First-principles data

compound	space group	case	method	DFT-PBEsol per-axis ⟨u²⟩^(1/2) of Ni at T = 298 K [Å]
WNiB2	No. 62	element: Ni	PBEsol, harmonic	0.055